Computed values

clean Cu(111) surface, reaction SiMe2(NMe2)2 → SiMe2(NMe2)* + NMe2* (SiMe2(NMe2)2 = bis(dimethylamino)dimethylsilane), in-plane cell area 0.88 nm², pressure of the gas 10 Pa
functional: transition-state theory on optB88-vdW//r²SCAN+rVV10
remark: r2SCAN+rVV10 missed its lab check on sticking probabilities; a lower path may exist; crowded by its periodic images; the product can fall back, so it assumes a further step that takes 1 s; with estimated vibrations
log10 of the net rate per site in s⁻¹ at 150 °C, ignoring competing reactions: -13.1
log10 of the net rate per site in s⁻¹ at 250 °C, ignoring competing reactions: -13.5
log10 of the net rate per site in s⁻¹ at 350 °C, ignoring competing reactions: -13.7
log10 of the net rate per site in s⁻¹ at 450 °C, ignoring competing reactions: -13.8

clean Mo(110) surface, reaction MoO2Cl2 → MoO2Cl* + Cl* at a full inhibitor layer of phenol (bound by phenol → C6H5O* + ½ H2; 2.6 per nm²), in-plane cell area 1.54 nm², pressure of the gas 10 Pa
functional: transition-state theory on r²SCAN+rVV10
remark: not checked against measurements; from a constrained structure, not a true saddle; the product can fall back, so it assumes a further step that takes 1 s; with estimated vibrations
log10 of the net rate per site in s⁻¹ at 250 °C, ignoring competing reactions: -11.5
log10 of the net rate per site in s⁻¹ at 400 °C, ignoring competing reactions: -12.1
log10 of the net rate per site in s⁻¹ at 550 °C, ignoring competing reactions: -12.5

clean W(110) surface, reaction Mo(MeCp)(CO)2(NO) → O* + C8H7MoNO2* (Mo(MeCp)(CO)2(NO) = dicarbonyl(methylcyclopentadienyl)(nitrosyl)molybdenum) at a full inhibitor layer of acetylacetone (enol) (bound by Hacac → C5H7O2* + ½ H2; 2.7 per nm²), less one molecule per cell,, in-plane cell area 1.48 nm², pressure of the gas 10 Pa
functional: transition-state theory on optB88-vdW//r²SCAN+rVV10
remark: not checked against measurements; from a constrained structure, not a true saddle; with estimated vibrations
log10 of the net rate per site in s⁻¹ at 150 °C, ignoring competing reactions: 4.2
log10 of the net rate per site in s⁻¹ at 250 °C, ignoring competing reactions: 4.2
log10 of the net rate per site in s⁻¹ at 350 °C, ignoring competing reactions: 4.1

bare TiN(100), reaction Mo(PhEt)2 → Mo(PhEt)* + PhEt* (Mo(PhEt)2 = bis(ethylbenzene)molybdenum) at a full inhibitor layer of pyridine (bound by pyridine → C5H4N* + ½ H2; 4.5 per nm²), less one molecule per cell,, 1.78 nm² cell, gas at 10 Pa
functional: transition-state theory on rev-vdW-DF2//r²SCAN+rVV10
remark: not checked against measurements; a structure isn't fully relaxed; from a constrained structure, not a true saddle; the final products' energy is unknown; with estimated vibrations
log10 of the net rate per site in s⁻¹ at 150 °C, ignoring competing reactions: -58.7
log10 of the net rate per site in s⁻¹ at 250 °C, ignoring competing reactions: -47.8
log10 of the net rate per site in s⁻¹ at 350 °C, ignoring competing reactions: -40.4